Simulation summary

Ca3Al2O6 (No. 139) / DFT (PBEsol) / calculated E_g (direct) 2.708 eV
Sb2S3 (No. 167) / TM / strong-absorption onset (α = 10 μm⁻¹) 2.021 eV / R at 589 nm 36.01 % / optical constant n at 589 nm 3.920 / Im(ñ) at 589 nm 0.544 / optical constant n at 193 nm 1.626 / Im(ñ) at 193 nm 1.594 [measured: Sb2S3 (amorphous): refractive index 3.148 (at 633 nm, ellipsometry)]
KCaSbBr2Cl4 (C2) / DFT-LDA / calculated E_g (direct) 3.260 eV
K2CuCoH6 (P-3m1) / MACE-MPA-0 (machine-learned potential) (remark: without LO-TO splitting) / highest Γ-point phonon frequency 1652 cm⁻¹
V3Re2Al (P4/mmm) / PET-OMat-S (machine-learned potential) / K_0 212 GPa
Zn6SSe2Te3 (Pmm2) / hybrid DFT (HSE06) / calculated band-gap energy 1.87 eV
Ba2TiNbO6 (No. 123) / DFT (PBEsol) / D(E) averaged from about 0.2 eV below to about 0.2 eV above E_F 0.217 states/eV per atom
C18H10Te4 (No. 2) / r²SCAN+D3(BJ) (remark: without LO-TO splitting) / highest Γ-point phonon frequency 3208 cm⁻¹
GeH3BCl5PSn (No. 11), at 1 gigapascals / rVV10 / average volume per atom 23.3 Å^3/atom
Ni2Fe (P2/m) / DFT (r2SCAN) / D(E) averaged from about 0.2 eV below to about 0.2 eV above E_F 0.752 states/eV per atom / spin polarisation in the vicinity of the Fermi level -64.64 % / largest atomic spin magnetic moment 2.937 Bohr magnetons
In2SnF6 (C2/m) / DFT (PBEsol) / calculated E_g (direct) 2.217 eV
Mo4SeTe7 (No. 156) / PBE0@PBE / calculated band-gap energy 1.48 eV